DFT results

Crystal & Space group & Case & Method & Remark & Result \\
\hline
Rb$_2$GeCl$_4$Br$_2$ & No. 139 & Se$_\text{Cl}$ defect, 1 out of 16 & DFT-PBEsol & - & substitution energy 2.46 eV \\
HfPd$_2$Au$_6$ & - & film, in (100) orientation,, thickness: approx. 12 Å, indexing: ordered cell, substitution: Ag for outermost Au & DFT-PBEsol & - & density of electronic states g(E) within roughly 0.2 eV on either side of the Fermi level 0.431 states/eV per atom \\
MoRh$_5$Ga$_4$ & No. 123 & - & DFT-PBEsol & - & formation energy from the elements -0.59 eV atom⁻¹ \\
Sb$_3$Te$_2$ & No. 166 & I$_\text{Te}$ defect, 1 out of 26 & PET-OMAD-S (machine-learned potential) & doubtful: it relaxed to a cell whose proportions differ from the given one's by over 8% & substitution energy -0.39 eV \\
Ag$_2$S & No. 19 & (001) slab, 7.1-Å-thick slab & PBEsol+D3 & doubtful: it includes the strain energy of another functional's geometry & surface energy σ 0.83 J m⁻² \\
Ni$_4$AuIn & No. 216 & Sn$_\text{Au}$ defect, 1 out of 4 & DFT (r2SCAN) & not the ground state; doubtful & density of electronic states g(E) within roughly 0.4 eV on either side of the Fermi level 1.017 states/eV per atom \\
MgSnSi2O6 & C2/c & (001) surface, 10.3 Å film & HISS & - & calculated energy band gap 4.34 eV \\
Li$_8$PtO$_6$ & No. 148 & N$_\text{O}$ defect, with 16.7% nitrogen & BLYP & - & calculated electronic gap between occupied and empty levels 0.182 eV \\
NaSrLaF$_6$ & No. 143 & O$_\text{F}$ defect (next to 8 F, 1 La, 1 Na and 2 Sr), with 5.56% oxygen & r2SCAN+D3(BJ)-ATM & - & cell spin magnetic moment 1 μ_B; max. atomic spin moment m$_s$ 0.906 μ_B \\
YRh2GaSi & P4/nmm & (100) surface, 6.1 Å film & BEEF-vdW & doubtful: it includes the strain energy of another functional's geometry & surface energy σ 1.47 J m⁻² \\
InGa$_2$P$_3$ & No. 12 & (100) slab, 6.0-Å-thick slab & hybrid DFT (HSE06) & - & calculated direct band gap 1.212 eV \\
LaIr$_2$GeP & No. 129 & (100) slab, 8.3-Å-thick slab & hybrid DFT (HSE06) & doubtful: it includes the strain energy of another functional's geometry & surface energy σ 1.19 J m⁻² \\
Nb$_7$S$_{12}$ & No. 12 & nanosheet, 1 monolayer & rev-vdW-DF2 & - & cleavage energy E$_{cl}$ 0.42 J m⁻² \\
Ti$_2$CuH$_2$ & No. 139 & (100) slab, 4.7-Å-thick slab & hybrid DFT (HSE06) & - & density of electronic states g(E) within roughly 0.2 eV on either side of the Fermi level 0.482 states/eV per atom \\
YTeBr & No. 59 & nanosheet, 2 monolayers & DFT (LDA) & - & calculated energy band gap 1.27 eV \\
KCaCl3 & Cmcm & Na substituting for Ca, 1 in 6 & DFT (r2SCAN) & - & calculated max. energy gap near E$_F$ 5.920 eV; calculated electronic gap between occupied and empty levels 0.000 eV \\